ZrAg4As3 (P21/m) | r2SCAN+rVV10 | ρ$_{calc}$: 8.53 g cm⁻³ | energy relative to competing phases: 98 meV atom⁻¹ | cohesive energy: 3.75 eV per atom | DOS at the Fermi level: 0.28 per eV per atom
TiTaN3 (C2/m) | r2SCAN meta-GGA | ρ$_{calc}$: 7.18 g cm⁻³ | cohesive energy: 6.77 eV per atom
gallium molybdenum nitride (GaMo$_3$N$_5$) (Cmcm) | r2SCAN meta-GGA | ρ$_{calc}$: 7.56 g cm⁻³ | energy relative to competing phases: 130 meV atom⁻¹ | cohesive energy: 5.30 eV per atom | DOS at the Fermi level: 0.05 per eV per atom
NbFeCuLiO$_5$ (C2) | r2SCAN meta-GGA | ρ$_{calc}$: 4.73 g cm⁻³ | energy relative to competing phases: 74 meV atom⁻¹ | cohesive energy: 5.45 eV per atom
aluminum nitride (AlN) (F-43m) | r2SCAN meta-GGA | ρ$_{calc}$: 3.26 g cm⁻³ | energy relative to competing phases: 24 meV atom⁻¹ | cohesive energy: 5.80 eV per atom; vs lab value: AlN (2H, P63mc): density 3.26 g/cm³; AlN (P63mc): cohesive energy 267 kcal/mol (four-coordinate structure)
silver niobium oxide (AgNbO$_3$) (Pm-3m) | r2SCAN meta-GGA | ρ$_{calc}$: 6.65 g cm⁻³ | energy relative to competing phases: 45 meV atom⁻¹ | cohesive energy: 5.62 eV per atom; vs lab value: AgNbO3 (phase not stated): density 6.8 g/cm³ (theoretical (X-ray) density)
potassium strontium nickel oxide (KSr$_2$Ni$_2$O$_6$) (C2/c) | r2SCAN+U | ρ$_{calc}$: 5.05 g cm⁻³ | energy relative to competing phases: 47 meV atom⁻¹
lithium molybdenum oxide (LiMoO$_3$) (R3c) | vdW-DF3-opt2 | ρ$_{calc}$: 4.88 g cm⁻³ | energy relative to competing phases: 44 meV atom⁻¹ | DOS at the Fermi level: 0.30 per eV per atom
NbAuSbTe$_4$ (Cmc2$_1$) | r2SCAN+rVV10 | ρ$_{calc}$: 7.59 g cm⁻³ | energy relative to competing phases: 44 meV atom⁻¹ | cohesive energy: 3.60 eV per atom | DOS at the Fermi level: 0.23 per eV per atom
LuBiSnO6 (Pna21) | r2SCAN+rVV10 | ρ$_{calc}$: 8.74 g cm⁻³ | cohesive energy: 5.21 eV per atom
thallium barium fluoride (TlBaF$_5$) (Pmn2$_1$) | r2SCAN+rVV10 | ρ$_{calc}$: 7.11 g cm⁻³ | energy relative to competing phases: 28 meV atom⁻¹ | cohesive energy: 4.31 eV per atom
CaPbO3 (R3c) | r2SCAN+rVV10 | ρ$_{calc}$: 7.00 g cm⁻³ | energy relative to competing phases: 22 meV atom⁻¹ | cohesive energy: 4.77 eV per atom
CoInIrS4 (P2/c) | r2SCAN+rVV10 | ρ$_{calc}$: 5.83 g cm⁻³ | energy relative to competing phases: 39 meV atom⁻¹ | cohesive energy: 4.50 eV per atom
CsCuTe4 (P212121) | r2SCAN+rVV10 | ρ$_{calc}$: 5.61 g cm⁻³ | energy relative to competing phases: 2 meV atom⁻¹ | cohesive energy: 2.91 eV per atom
intermetallic Fe$_{13}$Ni$_3$ (Amm2) | r2SCAN meta-GGA | ρ$_{calc}$: 8.07 g cm⁻³ | energy relative to competing phases: 15 meV atom⁻¹ | cohesive energy: 4.70 eV per atom | DOS at the Fermi level: 0.67 per eV per atom
V$_2$OCl$_4$ (P4$_2$/m) | r2SCAN+U+rVV10 | ρ$_{calc}$: 3.08 g cm⁻³ | energy relative to competing phases: 38 meV atom⁻¹
lanthanum vanadium oxide (LaVO$_4$) (P6$_2$22) | r2SCAN meta-GGA | ρ$_{calc}$: 3.93 g cm⁻³ | cohesive energy: 6.55 eV per atom
TeO (P1) | r2SCAN+rVV10 | ρ$_{calc}$: 5.60 g cm⁻³ | energy relative to competing phases: 30 meV atom⁻¹ | cohesive energy: 3.49 eV per atom; vs lab value: TeO (amorphous): density 5.68 g/cm³
Sn$_2$YS$_3$Cl (Cm) | r2SCAN+rVV10 | ρ$_{calc}$: 4.14 g cm⁻³ | energy relative to competing phases: 74 meV atom⁻¹ | cohesive energy: 4.44 eV per atom
strontium lanthanum scandium oxide (Sr$_2$LaScO$_5$) (P2$_1$/c) | r2SCAN meta-GGA | ρ$_{calc}$: 5.23 g cm⁻³ | energy relative to competing phases: 38 meV atom⁻¹ | cohesive energy: 6.27 eV per atom
chromium molybdenum fluoride (CrMoF$_7$) (P2$_1$) | r2SCAN+U+rVV10 | ρ$_{calc}$: 3.94 g cm⁻³ | energy relative to competing phases: 11 meV atom⁻¹
corundum-type Co$_2$O$_3$ | r2SCAN+U | ρ$_{calc}$: 6.49 g cm⁻³ | energy relative to competing phases: 44 meV atom⁻¹; vs lab value: Co2O3 (phase not stated): density 5.18 g/cm³ (given as specific gravity)
RuS$_2$C$_2$N$_2$ (C2/m) | r2SCAN+rVV10 | ρ$_{calc}$: 3.39 g cm⁻³ | energy relative to competing phases: 446 meV atom⁻¹ | cohesive energy: 5.28 eV per atom
tantalum rhenium cobalt boride (TaRe$_3$Co$_8$B$_4$) (Pm) | r2SCAN meta-GGA | ρ$_{calc}$: 12.93 g cm⁻³ | energy relative to competing phases: 95 meV atom⁻¹ | cohesive energy: 5.99 eV per atom | DOS at the Fermi level: 0.68 per eV per atom
TiCd2 (P6/mmm) | optB86b-vdW | ρ$_{calc}$: 7.89 g cm⁻³ | energy relative to competing phases: 119 meV atom⁻¹ | DOS at the Fermi level: 1.08 per eV per atom
K2CoO3 (Cmcm) | r2SCAN meta-GGA | ρ$_{calc}$: 2.86 g cm⁻³ | energy relative to competing phases: 31 meV atom⁻¹ | cohesive energy: 3.96 eV per atom
intermetallic Mn$_2$ZnGa (I4/mmm) | r2SCAN meta-GGA | ρ$_{calc}$: 7.24 g cm⁻³ | energy relative to competing phases: 13 meV atom⁻¹ | DOS at the Fermi level: 0.46 per eV per atom
strontium zirconium silicide (SrZrSi) (Pmmn) | r2SCAN meta-GGA | ρ$_{calc}$: 4.03 g cm⁻³ | energy relative to competing phases: 56 meV atom⁻¹ | cohesive energy: 4.66 eV per atom | DOS at the Fermi level: 0.25 per eV per atom
intermetallic MnCo$_3$Ga$_4$ (Im-3m), no spin | r2SCAN meta-GGA | ρ$_{calc}$: 9.10 g cm⁻³ | cohesive energy: 3.65 eV per atom | DOS at the Fermi level: 0.576 per eV per atom
lanthanum copper silicide (LaCu$_5$Si) (P-62m) | r2SCAN meta-GGA | ρ$_{calc}$: 7.21 g cm⁻³ | energy relative to competing phases: 102 meV atom⁻¹ | cohesive energy: 4.20 eV per atom | DOS at the Fermi level: 0.42 per eV per atom
GeSb$_4$Te$_4$ (P-3m1) | r2SCAN+D4 | ρ$_{calc}$: 6.35 g cm⁻³ | energy relative to competing phases: 25 meV atom⁻¹ | DOS at the Fermi level: 0.03 per eV per atom; vs lab value: GeSb4Te4 (trigonal): density 6.507 g/cm³ (calculated from X-ray cell)
Mg$_3$CuSbF$_5$ (P2$_1$) | r2SCAN+rVV10 | ρ$_{calc}$: 4.46 g cm⁻³ | energy relative to competing phases: 59 meV atom⁻¹ | cohesive energy: 4.58 eV per atom | DOS at the Fermi level: 0.06 per eV per atom